## Ni2In3 [P-3m1]
r²SCAN results
√⟨v_F²⟩: 7.57 10⁵ m/s
intraband plasma frequency for a-axis polarisation: 5.54 eV
plasma frequency for light polarized along b: 5.54 eV
plasma frequency ω_p along c: 4.28 eV

## FeB-type hafnium monosilicide
r²SCAN results
√⟨v_F²⟩: 5.49 10⁵ m/s
intraband plasma frequency for a-axis polarisation: 2.91 eV
plasma frequency for light polarized along b: 3.06 eV
plasma frequency ω_p along c: 2.85 eV

## YZr3N4 [Pm-3m]
r²SCAN results
√⟨v_F²⟩: 9.61 10⁵ m/s
intraband plasma frequency for a-axis polarisation: 7.27 eV
plasma frequency for light polarized along b: 7.27 eV
plasma frequency ω_p along c: 7.27 eV

## LuCu4In [F-43m]
r²SCAN results
√⟨v_F²⟩: 5.11 10⁵ m/s
intraband plasma frequency for a-axis polarisation: 2.01 eV
plasma frequency for light polarized along b: 2.01 eV
plasma frequency ω_p along c: 2.01 eV